With PBE0-D3(BJ) on r²SCAN+rVV10 geometries, we obtain for the reaction Si-O + H2O → Si-OH + H-O of one molecule with one Si-O bond in amorphous SiO2 of low density (at one 1.63 Å bond picked as typical, with the attacked Si bonded to 4 O, and the leaving O to 2 Si at an angle of 127° to the bond) (remark: barely checked against measurements; the glass is a bond-switching model; probably about 0.2 eV too low, to judge by coupled cluster on molecules) an E(TS) − E(free molecule) − E(empty glass) of 1.43 eV and a reaction barrier measured from the molecule's most stable state beside the bond of 1.87 eV.